Computed values

optB88-vdW//rev-vdW-DF2 run on CH3 adlayer on the Si/Ti-terminated Ti5Si3(0001) surface, slab area 1.44 × 10⁻¹⁴ cm² per cell (remark: not checked against measurements; its magnetic state may differ from rev-vdW-DF2's) finished: average binding energy per adsorbate at 4.2 per nm², with negative meaning bound = -2.43 eV, average binding energy per adsorbate at 9.7 per nm², with negative meaning bound = -1.82 eV
a collision-limit estimate on r²SCAN-D4//PBE0-D3(BJ) run on gas-phase reaction ReCp(vtms)(CO)2 → ReCp(CO)2 + SiMe3(vinyl), vtms: vinyltrimethylsilane (remark: not checked against measurements) finished: log10 of an upper bound on the high-pressure rate constant in s⁻¹ at 200 °C = -4.5, log10 of an upper bound on the high-pressure rate constant in s⁻¹ at 300 °C = -0.1, log10 of an upper bound on the high-pressure rate constant in s⁻¹ at 400 °C = 2.9
HISS run on monoclinic zirconia [P2_1/c], interstitial H, total magnetic moment 0 μB for q = +1 and 1 μB for q = 0 (remark: one charge is never the lowest (negative U); from an extrapolated curve; such values missed their lab check) finished: Franck–Condon energy E_FC in final charge state 0, from the ground-state geometry of initial charge state +1 = 0.83 eV, Huang-Rhys parameter for charge state 0, from the relaxed geometry of charge state +1 = 16
DD-PBE0 on HSE06 geometries run on monoclinic HfO2 [P21/c], N on O's site next to interstitial H, charge +1, spin 1/2, on the O site with 3 Hf at a mean 2.08 Å, about C1 symmetry, nucleus: O with 4 Hf at 2.16 to 2.30 Å and 1 H at 2.38 Å, 2.87 Å from the atom with the most spin (remark: this charge is never the stable one) finished: isotropic hyperfine interaction with the oxygen-17 nucleus = -4.04 MHz, ¹⁷O anisotropic HFCC A_aniso (A∥ = A_iso + 2A_aniso) = -3.69 MHz, ¹⁷O quadrupolar coupling constant C_Q = -0.70 MHz, Voronoi spin population of the atom = 0.020 electrons